Formula  Space group  Functional  Calculated Eg^dir [eV]
K3Ba6SbAs2O3  C2/m  M06-SX  0.995